[r2SCAN] non-crystalline In–Ga–Zn oxide with [In]:[Ga]:[Zn] = 2:3:1, O atom (bonded to 3 In and 1 Zn; to 3 In without the defect; 3.28 Å from the defect) at interstitial H (charge +1; as a hydroxyl; nearest metals Ga at 2.5 Å, In at 2.6 Å, Zn at 2.7 Å, In at 2.8 Å and Ga at 2.8 Å) (remark: not checked against measurements; a learned potential made the glass; without the cell's charged background, about 0.2 eV higher per unit of positive charge; with the core hole its sign may differ): O 1s binding energy shift in the initial-state approximation, relative to the O mean in the pristine film = 0.10 eV, initial-state contribution to the O 1s binding energy shift, referenced to the same atom with no defect present = 0.82 eV
[r2SCAN] amorphous Ga-Zn-O with Ga:Zn = 1:1, O atom (bonded to 2 Ga and 1 Zn; 2.96 Å from the defect) at an O vacancy (charge 0; the missing O was bonded to 2 Ga and 1 Zn; nearest metals Zn at 1.4 Å, Ga at 1.7 Å, Ga at 3.0 Å, Ga at 3.1 Å and Ga at 3.4 Å) (remark: not checked against measurements; a learned potential made the glass; with the core hole its sign may differ): O 1s binding energy shift in the initial-state approximation, relative to the O mean in the pristine film = 0.18 eV, initial-state contribution to the O 1s binding energy shift, referenced to the same atom with no defect present = -0.14 eV
[r2SCAN] amorphous Ga-Zn oxide (Ga:Zn = 1:2), O atom (bonded to 1 Ga and 3 Zn; 3.15 Å from the defect) (the higher in shift of 2 such) at an O vacancy (charge 0; the missing O was bonded to 1 Ga and 3 Zn; nearest metals Zn at 1.4 Å, Zn at 1.8 Å, Zn at 1.8 Å, Ga at 3.2 Å and Zn at 3.2 Å) (remark: not checked against measurements; a learned potential made the glass; includes a lasting rearrangement of the glass; with the core hole its sign may differ): O 1s binding energy shift in the initial-state approximation, relative to the O mean in the pristine film = 0.17 eV, initial-state contribution to the O 1s binding energy shift, referenced to the same atom with no defect present = 0.13 eV
[r2SCAN] amorphous Ga-Zn-O with Ga:Zn = 2:1, O atom (bonded to 2 Ga and 2 Zn; 2.72 Å from the defect) at an O vacancy (charge 0; the missing O was bonded to 2 Ga and 1 Zn; nearest metals Ga at 1.5 Å, Ga at 1.5 Å, Zn at 2.3 Å, Ga at 2.9 Å and Ga at 3.3 Å) (remark: not checked against measurements; a learned potential made the glass; with the core hole its sign may differ): O 1s binding energy shift in the initial-state approximation, relative to the O mean in the pristine film = -0.01 eV, initial-state contribution to the O 1s binding energy shift, referenced to the same atom with no defect present = 0.05 eV
[r2SCAN] non-crystalline In–Ga–Zn oxide with [In]:[Ga]:[Zn] = 5:1:6, O atom (bonded to 3 In and 1 Zn; 3.18 Å from the defect) at an O vacancy holding one H (charge +1; as H on metal; the missing O was bonded to 3 In; nearest metals In at 2.1 Å, In at 2.3 Å, In at 2.5 Å, Zn at 3.4 Å and In at 3.5 Å) (remark: not checked against measurements; a learned potential made the glass; without the cell's charged background, about 0.2 eV higher per unit of positive charge; with the core hole its sign may differ): O 1s binding energy shift in the initial-state approximation, relative to the O mean in the pristine film = -0.25 eV, initial-state contribution to the O 1s binding energy shift, referenced to the same atom with no defect present = 0.07 eV
[r2SCAN] amorphous In-Ga oxide (In:Ga = 2:1), O atom (bonded to 3 In; 3.07 Å from the defect) at interstitial H (charge +1; as a hydroxyl; nearest metals In at 2.5 Å, In at 2.5 Å, In at 2.6 Å, In at 2.9 Å and Ga at 3.0 Å) (remark: not checked against measurements; a learned potential made the glass; without the cell's charged background, about 0.2 eV higher per unit of positive charge; with the core hole its sign may differ): O 1s binding energy shift in the initial-state approximation, relative to the O mean in the pristine film = -0.53 eV, initial-state contribution to the O 1s binding energy shift, referenced to the same atom with no defect present = 0.07 eV
[r2SCAN] amorphous In-Zn-O with In:Zn = 2:1, O atom (bonded to 2 In and 1 Zn; 3.98 Å from the defect) at an O vacancy with one H 3.1 Å away (charge -1; as H on metal; the missing O was bonded to 3 In; the metals nearest to the vacant site are In at 1.5 Å, In at 2.1 Å, In at 2.4 Å, Zn at 2.4 Å and In at 3.6 Å) (remark: not checked against measurements; a learned potential made the glass; it may ionize in a larger cell; metals trap two of the electrons, and in HSE06 such forms are almost never as stable as charge +1; includes a lasting rearrangement of the glass; without the cell's charged background, about 0.2 eV higher per unit of positive charge; with the core hole its sign may differ): O 1s binding energy shift in the initial-state approximation, relative to the O mean in the pristine film = -0.41 eV, initial-state contribution to the O 1s binding energy shift, referenced to the same atom with no defect present = 0.06 eV
[r2SCAN] amorphous In-Ga-O with In:Ga = 1:5, O atom (bonded to 1 In and 2 Ga; 2.51 Å from the defect) at an O vacancy (charge +2; the missing O was bonded to 1 In and 2 Ga; nearest metals Ga at 2.4 Å, Ga at 2.6 Å, In at 2.6 Å, In at 3.0 Å and Ga at 3.1 Å) (remark: not checked against measurements; a learned potential made the glass; includes a lasting rearrangement of the glass; without the cell's charged background, about 0.2 eV higher per unit of positive charge; with the core hole its sign may differ): O 1s binding energy shift in the initial-state approximation, relative to the O mean in the pristine film = 0.09 eV, initial-state contribution to the O 1s binding energy shift, referenced to the same atom with no defect present = -0.12 eV